O vacancy with added F near the amorphous SiO<sub>2</sub>/amorphous InGaZnO<sub>4</sub> interface (within non-crystalline InGaZnO<sub>4</sub>, 3.3 Å from interface no. 1) was studied in DFT-r2SCAN (remark: one site in one model; includes a wider rearrangement of the stack; a lower structure may be missing; not checked against measurements), where its F dissociation energy to interstitial F 5.1 Å into a-InGaZnO<sub>4</sub>, E<sub>F</sub> at the VBM of a-InGaZnO<sub>4</sub> equals 0.39 eV, its fluorine binding energy with respect to interstitial F 5.1 Å into amorphous InGaZnO<sub>4</sub> (positive = bound), Fermi level in the middle of the amorphous InGaZnO<sub>4</sub> band gap equals 1.42 eV and its E<sub>b</sub> (positive if bound) vs. interstitial F 5.1 Å into amorphous InGaZnO<sub>4</sub>, E<sub>F</sub> at the conduction band minimum of amorphous InGaZnO<sub>4</sub> equals 1.42 eV.
Within transition-state theory on r²SCAN+rVV10, the etch step *PtF3 + *F → PtF4(g) (the Pt is an adatom, and takes F from the terrace) on (111) surface of platinum carrying 8.4 F per nm² on the terrace (periodic surface cell, 1.07 nm² in area) (remark: not checked against measurements; a higher saddle may lie on the way; its electronic state is in doubt; the products lie above the transition state) is found to have a log10 of the barrier-crossing rate constant in s⁻¹ at 25 °C of 2.6, a log10 of the barrier-crossing rate constant in s⁻¹ at 250 °C of 6.8 and a log10 of the barrier-crossing rate constant in s⁻¹ at 600 °C of 9.0.
Within DD-PBE0 on HSE06 geometries, Cu on the Si site in sinoite (Si<sub>2</sub>N<sub>2</sub>O) (charge -2, spin 1/2, about C1 symmetry, nucleus: Cu with 1 O at 1.85 Å and 3 N at 1.89 to 2.02 Å, part of the defect and with the most spin) is found to have a net unpaired spin inside the atomic Voronoi polyhedron of 0.795 electrons.
Within DFT-PBEsol, tetragonal (P42/nmc) Hf0.5Zr0.5O2 with Lu on 6.25% of the cation sites and compensating vacancies on 1.56% of the O sites (clamped to the polar phase's (001) plane at -2% biaxial strain, in its own lowest orientation, one quasi-random Hf15Zr15Lu2O63 cell) (remark: not checked against measurements) is found to have an average high-frequency dielectric constant ε<sub>∞</sub> of 5.34.